Simulation summary

Crystal, Space group, Method, Result
LaCoZn2Ga, P4/mmm, r²SCAN, main component Vzz of the EFG tensor at Ga -13.9 ×10²¹ V/m²; gallium electric field gradient (EFG) asymmetry parameter 0.00; size of the Ga NMR quadrupolar coupling CQ 57.4 MHz; highest NQR transition frequency for Ga 28.7 MHz
triclinic MgNiP2O7, P-1, r2SCAN+U, n(Ni 3d) per atom summed over filled states 8.2; occupied Ni 3d band centre relative to the VBM -2.46 eV; n(P 3p) per atom summed over filled states 1.1; occupied P 3p band centre relative to the VBM -5.59 eV; n(O 2p) per atom summed over filled states 5.1; occupied O 2p band centre relative to the VBM -3.21 eV
MgRu4Si3, P4/mmm, r²SCAN, DOS at the Fermi level 0.41 per eV per atom
CoNi6Rh, P4/mmm, r²SCAN, DOS at the Fermi level 0.99 per eV per atom